Calculated properties

- PdPt₈ (#139): r2SCAN E_form -0.01 eV per atom
- Al₂Rh₃W (#123): r²SCAN+SOC (remark: doubtful: it includes the strain energy of another functional's geometry) E_form -0.79 eV per atom
- O₄Ti₃Zr₅ (#8): BLYP (remark: doubtful: it includes the strain energy of another functional's geometry) E_form -1.83 eV per atom
- AuMoZr₂ (#123): optB88-vdW (remark: doubtful: it includes the strain energy of another functional's geometry) E_form -0.41 eV per atom
- CoCuNi₂ (#123): PBEsol E_form 0.01 eV per atom
- alpha-Gd₂S₃: r2SCAN (remark: doubtful: it includes the strain energy of another functional's geometry) E_form -2.34 eV per atom
- AlZn2SbO6 (R3): SevenNet-l3i5+D3(BJ) (machine-learned potential) E_form -1.87 eV per atom
- SnPt2STe5 (Cm): r²SCAN+D3(BJ) E_form -0.31 eV per atom
- Ge₈Si₇Sn (#156): HSE06 E_form 0.05 eV per atom
- Cs₃HoSe₆Y₂ (#12): PET-OMat-S+D3(BJ) (machine-learned potential) E_form -1.77 eV per atom
- CSi₃Sn (#44): OFR2 (remark: doubtful: it includes the strain energy of another functional's geometry) E_form 0.34 eV per atom
- MoNbTa₂W₆ (#38): PBEsol E_form -0.07 eV per atom
- Hf₃S₃Se₂Te (#8), 2D sheet, layer count 1: LDA (remark: doubtful: it includes the strain energy of another functional's geometry) E_form -1.41 eV per atom
- BiNi₁₂Sn₃ (#123): HSE06 E_form -0.10 eV per atom
- Ga₂LaNiRh (#129): r²SCAN+rVV10 E_form -0.74 eV per atom
- Ga₂PSb (#8): r²SCAN+D3(BJ) E_form -0.31 eV per atom